ordered Sn₀.₁₂₅Si₀.₃₇₅Ge₀.₅ (No. 115), uniaxial strain ε = +1.6% along [001] by PBE => average transverse strain -0.416 %
Ga₃In₂N₉Sc₃Y (No. 157), uniaxial strain ε = -1% along [11̄00] by PBEsol => average transverse strain 0.307 %
N₈Nb₃Ti₄Zr (No. 160), uniaxial strain ε = +2% along [0001] by LDA => average transverse strain -0.641 %
Al₂CoIr (No. 123), uniaxial strain ε = +2.4% along [001] by PBEsol => average transverse strain -0.699 %
Nb2CuCo (P4/mmm), -3% uniaxial strain along [110] by PBE => average transverse strain 1.431 %
Ga₇P₃Sb₄ (No. 160), uniaxial strain ε = +1% along [0001] by PBEsol => average transverse strain -0.198 %
InAlP2 (P3m1), +1% uniaxial strain along [1-100] by PBEsol => average transverse strain -0.270 %
ordered Ga₀.₂Al₀.₈As (No. 160), uniaxial strain ε = +1.2% along [0001] by PBEsol => average transverse strain -0.242 %
Ge₇Si₆Sn (No. 160), uniaxial strain ε = -1% along [0001] by PBEsol => average transverse strain 0.207 %
ordered Mg₀.₂Zn₀.₈O (No. 119), uniaxial strain ε = -0.75% along [001] by r2SCAN => average transverse strain 0.322 %
Cd₇S₅Se₂ (No. 160), uniaxial strain ε = -1% along [11̄00] by PBEsol => average transverse strain 0.363 %
ordered In₀.₅Ga₀.₅N (No. 26), uniaxial strain ε = -0.5% along [001] by PBE (remark: doubtful) => average transverse strain 0.128 %
tetragonal O₃PbTi, uniaxial strain ε = +1.6% along [110] by PBEsol => average transverse strain -0.978 %
In₂PSbSr (No. 186), uniaxial strain ε = +1.5% along [0001] by PBE => average transverse strain -0.355 %
ordered Hg₀.₈Zn₀.₂Se (No. 160), uniaxial strain ε = -2% along [0001] by PBEsol => average transverse strain 0.661 %
ordered In₀.₅Ga₀.₅Se (No. 160), uniaxial strain ε = +4.5% along [11̄00] by r²SCAN+D3(BJ) => average transverse strain -1.094 %
ordered Ga₀.₂₅Al₀.₇₅N (No. 156), uniaxial strain ε = +0.8% along [0001] by PBEsol => average transverse strain -0.156 %
CdCrSe₂ (No. 160), uniaxial strain ε = -2% along [112̄0] by PBEsol => average transverse strain 0.827 %
hexagonal NiTe, uniaxial strain ε = -3% along [0001] by PBEsol => average transverse strain 0.900 %
Au2InSnSb2 (R3m), +0.75% uniaxial strain along [0001] by PBE => average transverse strain -0.342 %
Ta2WCo9 (R3m), +0.75% uniaxial strain along [0001] by PBEsol => average transverse strain -0.173 %
ordered Ga₀.₅Al₁.₅O₃ (No. 146), uniaxial strain ε = -2% along [0001] by PBE => average transverse strain 0.398 %
wurtzite MgO (P63mc), +1.6% uniaxial strain along [0001] by PBEsol => average transverse strain -0.510 %
Ge₃Ti₃V₂ (No. 193), uniaxial strain ε = +0.8% along [0001] by r2SCAN => average transverse strain -0.083 %
wurtzite GaN, uniaxial strain ε = +2% along [0001] by PBEsol => average transverse strain -0.358 %
RuPt2Ni (P4/mmm), -3.6% uniaxial strain along [110] by PBEsol => average transverse strain 0.969 %
N₂NbTi (No. 123), uniaxial strain ε = +0.5% along [001] by PBEsol => average transverse strain -0.070 %
AlAsIn₅P₅ (No. 156), uniaxial strain ε = +0.8% along [11̄00] by PBEsol => average transverse strain -0.221 %
Co₃NiSi₄ (No. 146), uniaxial strain ε = +1.2% along [0001] by LDA => average transverse strain -0.322 %
27R-CSi, uniaxial strain ε = +1% along [11̄00] by PBEsol => average transverse strain -0.147 %
CuAu-type In₀.₅Ga₀.₅As, uniaxial strain ε = +2% along [110] by PBEsol => average transverse strain -0.664 %
Al₂NiRu (No. 123), uniaxial strain ε = +2.4% along [001] by LDA => average transverse strain -0.702 %